First-principles data

When the initial uptake of trimethylaluminium with no inhibitor on TiN(111) with a full O layer on the sites of the next N layer and one third of the O terminated by H, versus amorphous SiO$_2$ (4.1 OH/nm²) (partial pressure of the precursor: 10 Pa) is calculated with transition-state theory on optB88-vdW//r2SCAN+rVV10 (no better than guessing on published processes) (remark: r2SCAN+rVV10 missed its lab check on sticking probabilities; first steps on ideal surfaces, not a film's selectivity; one patch of a glass that a learned potential made; the slab has a lower form; this approach missed its lab check on selectivity), the decades of uptake selectivity, oxidised TiN over SiO$_2$, at 150 °C is 0.0, the decades of uptake selectivity, oxidised TiN over SiO$_2$, at 250 °C is 0.0 and the decades of uptake selectivity, oxidised TiN over SiO$_2$, at 350 °C is 0.0.